Simulation summary

Compound  Space group  Method  Result
Cu2HgSnSeSTe2  P1  PET-OMAD-S (machine-learned potential)  shear modulus (Hill average) 19.69 GPa; Young's modulus (Hill average) 52.84 GPa; highest zone-centre vibration of the computed cell 294.5 cm⁻¹; energy of mixing from Cu2HgSnSe2Te2 and Cu2HgSnS2Te2 in the C2 structure -0.031 meV/atom; Poisson's ratio (Hill average) 0.342; longitudinal speed of sound in a polycrystal 3.535 km/s
TiRuAs (titanium ruthenium arsenide)  P-62m  PBEsol  elastic constant C33 306.5 GPa; elastic constant C44 83.83 GPa; Poisson's ratio (Hill average) 0.315; longitudinal speed of sound in a polycrystal 6.266 km/s; transverse speed of sound in a polycrystal 3.256 km/s; elastic Debye temperature 443.4 K